Simulation summary

## Bi2O2(AsO4) [P21/c]
r2SCAN meta-GGA results
shortest As–O distance: 1.68 angstrom
shortest Bi–O distance: 2.18 angstrom

## SrIrZn3 [P4/nmm]
r2SCAN meta-GGA results
shortest Ir–Zn distance: 2.45 angstrom
shortest Sr–Zn distance: 3.32 angstrom

## LaMg4Ag2 [Cmmm]
r2SCAN meta-GGA results
Ag–Ag nearest-neighbor distance: 2.74 angstrom
shortest Mg–Ag distance: 2.79 angstrom
shortest La–Ag distance: 3.40 angstrom

## Sr2Sc2Bi2S [I4/mmm]
r2SCAN+rVV10 results
shortest Sc–S distance: 2.45 angstrom
shortest Sr–S distance: 2.93 angstrom
shortest Sc–Bi distance: 3.25 angstrom